Calculations on BeKMnTe3 in Cmcm with r2SCAN+rVV10 yield a volume of 27.9 Å³ per atom.

Calculations on BaNb5O13 in Pbcm with DFT (r2SCAN) yield a volume of 13.5 Å³ per atom.

Calculations on Cu3Ag3Zn2 in Pm with DFT (r2SCAN) yield a volume of 14.2 Å³ per atom.

With DFT (r2SCAN), we obtain for Ga4CO4 in Cmc21 a volume of 13.6 Å³ per atom.

With r2SCAN+U, we obtain for Ac3O8PuRb4 in R-3m a volume of 20.7 Å³ per atom.

Calculations on N3Na3Tc in P2_1/c with DFT (r2SCAN) yield a volume of 14.8 Å³ per atom.

Calculations on Ir3NiSi2 in Pmc2_1 with DFT (r2SCAN) yield a volume of 12.9 Å³ per atom.

With DFT (r2SCAN), we obtain for Fr2In3 in I4/mmm a volume of 42.3 Å³ per atom.

Calculations on C2Ga3NZr6 in C2/m with DFT (r2SCAN) yield a volume of 16.6 Å³ per atom.

With DFT (r2SCAN), we obtain for Fe4GaV in C2/m a volume of 12.3 Å³ per atom.

With r2SCAN+rVV10, we obtain for BrORb3 in Pnma a volume of 30.9 Å³ per atom.

With r2SCAN+rVV10, we obtain for Ge3La8SSe4 in R-3m a volume of 29.0 Å³ per atom.

Calculations on MoRb2S3 in P-1 with r2SCAN+rVV10 yield a volume of 30.5 Å³ per atom.

With DFT (r2SCAN), we obtain for Ge2Li3NpSe6 in C2/m a volume of 21.8 Å³ per atom.

Calculations on Ga3MgSc in Cmcm with DFT (r2SCAN) yield a volume of 18.0 Å³ per atom.

With DFT (r2SCAN), we obtain for PV3 in I-4 a volume of 12.7 Å³ per atom.

Calculations on AsAuCsRb in Ama2 with r2SCAN+rVV10 yield a volume of 33.8 Å³ per atom.

Calculations on Hf4RhIn in P4/mmm with DFT (r2SCAN) yield a volume of 20.4 Å³ per atom.

With DFT (r2SCAN), we obtain for Au5In2Sn2 in C2/m a volume of 21.4 Å³ per atom.

Calculations on Br2LuS2Tm in Pmm2 with r2SCAN+rVV10 yield a volume of 27.7 Å³ per atom.

Calculations on Ni5Pt4Rh in P4/mmm with DFT (r2SCAN) yield a volume of 13.0 Å³ per atom.

Calculations on P11Rb3 in Pbcn with r2SCAN+rVV10 yield a volume of 28.8 Å³ per atom.

With r2SCAN+U, we obtain for SrPuO3 (strontium plutonate) in Pnma a volume of 15.7 Å³ per atom.

Calculations on B3CHf3 in Cmcm with DFT (r2SCAN) yield a volume of 11.6 Å³ per atom.